DFT results

Formula	Symmetry	Case	Functional	Result	measured
diamond cubic Si (100) surface	-	-	r²SCAN	E_vac − E_VBM 5.12 eV	ionisation energy = 5.3 eV (diamond, single crystal, (100) face, clean 2x1 reconstructed surface)
NbCuGe	P4/nmm, #129	-	r²SCAN	G-modulus 83 GPa; modulus of elasticity in tension 215 GPa	-
AgGaSnS4	I-4, #82	-	r²SCAN	volume per atom 24.3 Å3/atom	-
BiSb3Te6	R3m, #160	temperature: 900, bands: hse06, doping: 19	r2SCAN's bands fitted to HSE06's (with spin-orbit coupling)	band gap Eg used in the calculation (HSE06 including spin–orbit interaction, overlap counted as negative) 0.12 eV	-
spinel ZnGa2O4	Fd-3m	-	phonons at Γ and the response to a field (r2SCAN)	DC dielectric constant specified in the AMSET settings 10.5; effective polar-mode energy Epo 77 meV	-
alpha-Sr2V2O7	P-1, #2	-	Boltzmann equation in r2SCAN	fractional contribution of intermode tunnelling to κph at T = 300 K from the phonon Boltzmann equation in r2SCAN 42.01 %; mean relative phonon linewidth at 300 K (r2SCAN) 3.9 %	-
InB3O6	C2, #5	-	r2SCANh	high-frequency relative permittivity 2.58; lowest optical phonon frequency at Γ 139 cm⁻¹; maximum phonon frequency ω_max at Γ (with NAC) 1597 cm⁻¹	-
Rb3BS3	P21/c, #14	-	r²SCAN	D_calc 2.85 g/cm³; ΔE vs. competing phases -117 meV/atom; cohesive energy 3.69 eV/atom	-
Na3OBr	Pm-3m	-	HSE06	computed band gap 3.38 eV	-
BaBS3	Pnnm, #58	-	HSE06	computed band gap 3.48 eV	-
LaIrO3	Pnma	-	derived from AMSET without the carriers' screening of phonons (r2SCAN's bands fitted to HSE06's, with spin-orbit coupling), and from the phonons' Boltzmann equation (r2SCAN)	maximum n-type thermoelectric figure of merit at 900 K (κL scaled from 300 K) 0.36	-
V3MoO6	R3, #146	-	derived from Berry phases for the Born charges (r2SCAN+U)	max. principal BEC of Mo 3.40 e	-
CsLa2Ti2NbO10	P4mm, #99	-	r²SCAN	E_f -3.34 eV/atom	-
wollastonite (CaSiO3)	P-1, #2	-	r2SCANh	magnetic moment per atom 0.00 μ_B/atom	-
juangodoyite Na2Cu(CO3)2	-	-	r2SCAN+U	E_f -1.67 eV/atom	-
rhombohedral In2O3	-	wavelength: 320	HSE06 with independent particles, at long wavelengths	n(0) (HSE06, IPA) 1.96; long-wavelength birefringence in the independent-particle approximation with HSE06 bands 0.041	In2O3 (Ia-3): refractive index = 1.95 (at 1250 nm)